{"compound": "InTi2C MAX phase (11-20) surface", "system": "6.2 Å slab", "method": "DFT-PBE", "electronic DOS in a window of about ±0.2 eV centered on the Fermi energy [states/eV per atom]": 0.878}
{"compound": "Na3OCl", "space_group": "Pm-3m", "system": "Pb substituting for Na, 1 in 24", "method": "DFT-PBEsol", "calculated largest energy gap near the Fermi level [eV]": 1.530, "calculated gap between the highest occupied and lowest unoccupied levels [eV]": 0.000}
{"compound": "orthorhombic Al4CuAu", "space_group": "Cmme", "method": "DFT-r2SCAN", "calculated band gap E_g [eV]": 0.00}
{"compound": "tetragonal AuPt (110) surface", "space_group": "P4/mmm", "system": "8.0 Å slab", "method": "DFT-PBE", "surface formation energy [J/m^2]": 1.29}
{"compound": "triclinic SnZrGe2O8", "space_group": "P-1", "method": "rigid-ion Morse (force field)", "remark": "doubtful: the cell and its end members may not have kept one structure", "ΔH_mix relative to SnGeO4 (P21/c) and ZrGeO4 (P21/c) [meV per atom]": -5.684}
{"compound": "FeSi-type RuSi (001) surface", "space_group": "P213", "system": "9.5 Å slab", "method": "PBE+D2", "work function Φ [eV]": 4.60}
{"compound": "orthorhombic NbVSe4 (100) surface", "space_group": "Cmmm", "system": "4.3 Å slab", "method": "DFT (LDA)", "remark": "doubtful", "magnetic moment [μB per atom]": 0.00}
{"compound": "orthorhombic KRbS3", "space_group": "Cmc21", "method": "HSE06@PBE", "calculated band gap E_g [eV]": 2.39}
{"compound": "cubic perovskite CdCsF3", "system": "neutral Cu interstitial (Cu_i), relative to the pure elements, supercell of 40 atoms", "method": "DFT (LDA)", "remark": "doubtful: it includes the strain energy of another functional's geometry", "E_form [eV]": 3.33}
{"compound": "tetragonal SnHfSi2O8", "space_group": "I-4m2", "system": "substitutional Al on the Si site (Al_Si) (site 1 of 2), 1-in-6 replacement", "method": "DFT-PBE", "remark": "doubtful: it includes the strain energy of another functional's geometry", "substitutional energy [eV]": 2.24}
{"compound": "trigonal SnTiSe4", "space_group": "P-3m1", "system": "substitutional Al on the Ti site (Al_Ti), +1% biaxial strain in the (0001) plane, 1/4 doping", "method": "PBE+D3(BJ)", "electronic DOS in a window of about ±0.4 eV centered on the Fermi energy [states/eV per atom]": 0.241}
{"compound": "C40 CrSi2 (0001) surface", "system": "10.5 Å slab", "method": "DFT-r2SCAN", "work function Φ [eV]": 4.21, "experiment": "CrSi2 (P6222): work function = 3.9 eV (approximate mid-value of reported values)"}
{"compound": "orthorhombic PdS2", "space_group": "Pbca", "method": "DFT (LDA)", "electronic DOS in a window of about ±0.4 eV centered on the Fermi energy [states/eV per atom]": 0.169}
{"compound": "rhombohedral ordered InP0.5As0.5 (11-20) surface", "space_group": "R3m", "system": "6.4 Å slab", "method": "PBE+D4", "calculated band gap E_g [eV]": 0.64}
{"compound": "monoclinic Cr5W2 (110) surface", "space_group": "C2/m", "system": "8.0 Å slab", "method": "DFT-r2SCAN", "remark": "doubtful", "electronic DOS in a window of about ±0.2 eV centered on the Fermi energy [states/eV per atom]": 0.953}
{"compound": "orthorhombic Ta2HfGe6 (001) surface", "space_group": "C222", "system": "13.7 Å slab", "method": "SevenNet-l3i5 (machine-learned potential)", "surface formation energy [J/m^2]": 1.46}
{"compound": "HfZrO4", "space_group": "P21/m", "method": "PET-MAD-S 1.6 (machine-learned potential)", "mean atomic volume [Å3/atom]": 11.2}
{"compound": "monoclinic Ta3Ge4Si2 (001) surface", "space_group": "C2", "system": "6.7 Å slab", "method": "DFT (LDA)", "remark": "doubtful: it includes the strain energy of another functional's geometry", "surface formation energy [J/m^2]": 2.44}
{"compound": "Bi2Te3", "space_group": "R-3m", "system": "sheet, 1 layer", "method": "optB86b-vdW", "EA [eV]": 4.46, "experiment": "Bi2Te3 (R-3m): electron affinity = 5.2 eV"}
{"compound": "2H-SnS2", "space_group": "P-3m1", "system": "2D sheet, 4-layer stack", "method": "PBE+D3(BJ)", "average nearest-neighbor distance [Å]": 2.584, "thickness d from the bottommost to the topmost atom [Å]": 20.47, "average spacing between neighboring layers [Å]": 5.834}
{"compound": "rhombohedral FeNi (10-11) surface", "space_group": "R-3m", "system": "6.4 Å slab", "method": "DFT-r2SCAN", "work function Φ [eV]": 4.57}
{"compound": "trigonal MgSiN2 (11-20) surface", "space_group": "P3m1", "system": "7.7 Å slab", "method": "DFT-r2SCAN", "EA [eV]": 2.82}
{"compound": "monoclinic GeSiN2O (100) surface", "space_group": "P21", "system": "9.6 Å slab", "method": "DFT-PBEsol", "calculated band gap E_g [eV]": 2.90}
{"compound": "CsRbPt3S4", "space_group": "Fmm2", "system": "(110) surface, 8.3 Å film", "method": "PET-MAD-S 1.6 (machine-learned potential)", "surface formation energy [J/m^2]": 0.88}